First-principles data

## scheelite-type BaWO4 in I41/a
DFT-LDA results
formation energy: -2.95 eV per atom
experiment: formation enthalpy = -407.7 kcal/mol (298 K)

## HfNi2Si2 in I4/mmm
DFT (PBEsol) results
formation energy: -0.83 eV per atom

## Mg4Ag4Sb3As in P-43m
DFT-LDA results
formation energy: -0.26 eV per atom

## Cd2ZnSeTe2 in I-4m2
DFT (PBE) results
formation energy: -0.51 eV per atom

## HfTaCN in P3m1
WC results
remark: doubtful: it includes the strain energy of another functional's geometry
formation energy: -1.32 eV per atom

## Zr3InN4 in Pm-3m
DFT (PBEsol) results
formation energy: -1.32 eV per atom

## GaB2P3 in I-4m2
DFT (PBE) results
formation energy: -0.23 eV per atom

## TaWN in P4/nmm
DFT-LDA results
formation energy: -1.01 eV per atom

## AlCu in P-6m2
DFT (PBEsol) results
formation energy: -0.13 eV per atom
experiment: AlCu (η2, C2/m): formation enthalpy = -39.9 kJ/mol, or -0.207 eV/atom

## SrAg2Sn2 in I4/mmm
DFT (PBEsol) results
formation energy: -0.40 eV per atom

## ordered In0.5Ga0.5Te in P4/mmm
DFT (PBEsol) results
formation energy: -0.24 eV per atom

## Al3NAs2 in I-4m2
DFT (PBEsol) results
formation energy: -0.50 eV per atom

## Cs2NaSbCl6 double perovskite in Fm-3m
PBEsol+D3 results
remark: doubtful: it includes the strain energy of another functional's geometry
formation energy: -1.75 eV per atom

## TaTi2C3 in P-3m1
r2SCAN meta-GGA results
formation energy: -0.99 eV per atom

## Ti2HfCN2 in I4/mmm
DFT (PBEsol) results
formation energy: -1.58 eV per atom

## ordered Mg0.5Cd0.5Se in R3m
DFT (PBE) results
formation energy: -0.93 eV per atom

## Cu3Ni in P-6m2
DFT-LDA results
formation energy: 0.01 eV per atom

## AuCuAl in F-43m
DFT (PBEsol) results
formation energy: -0.10 eV per atom

## half-Heusler TiCoSb in F-43m
DFT-LDA results
formation energy: -0.79 eV per atom

## Li7Zn in P-6m2
PET-OMAD-S (machine-learned potential) results
formation energy: -0.03 eV per atom

## Nb7Au in Im-3m
PET-OMAD-S (machine-learned potential) results
formation energy: -0.04 eV per atom

## SbPS4 in I-4
DFT (PBEsol) results
formation energy: -0.15 eV per atom

## LuTl3 in Pm-3m
DFT (PBEsol) results
formation energy: -0.19 eV per atom

## NbSiC in P4/nmm
LAK results
remark: doubtful: it includes the strain energy of another functional's geometry
formation energy: -0.04 eV per atom

## Pb2CdS2Se in P-3m1
DFT-LDA results
formation energy: -0.56 eV per atom

## TiV2B6 in R-3m
DFT (PBEsol) results
formation energy: -0.90 eV per atom

## Hf4C3N in Pm-3m
PET-OMAD-S (machine-learned potential) results
formation energy: -1.31 eV per atom

## HfZr2N3 in I4/mmm
optB88-vdW results
remark: doubtful: it includes the strain energy of another functional's geometry
formation energy: -2.00 eV per atom

## BeZn2Cu3 in P-3m1
DFT (PBEsol) results
formation energy: -0.06 eV per atom

## Ge3Si5 in P-4m2
r2SCAN meta-GGA results
remark: doubtful: it includes the strain energy of another functional's geometry
formation energy: 0.02 eV per atom

## A15 V3Au
PW91 results
formation energy: -0.05 eV per atom

## TaMo3 in P4/mmm
DFT (PBE) results
formation energy: -0.12 eV per atom